DFT results

| crystal | case | method | remark | ²⁷Al isotropic hyperfine coupling constant [MHz] | b(²⁷Al) = (A_∥ − A_iso)/2 [MHz] |
|---|---|---|---|---|---|
| wurtzite AlN | substitutional Ge impurity at the Al site adjacent to a substitutional Si impurity at the Al site, charge +1, spin 1/2, about Cs symmetry, nucleus: Al with 4 N at 1.88 to 1.90 Å, 3.16 Å from the atom with the most spin, mean of 2 alike | DD-PBE0 on HSE06 geometries | this charge is never the stable one; the isotropic part lacks core polarization | 12.5 | 0.75 |
| corundum (Al2O3) | substitutional Y impurity at the Al site adjacent to an O self-interstitial, charge -1, spin 1/2, about C1 symmetry, nucleus: Al with 6 O at 1.84 to 2.04 Å, 1.9 Å from the atom with the most spin | DD-PBE0 on HSE06 geometries | this charge is never the stable one; the isotropic part lacks core polarization | -12.3 | 0.73 |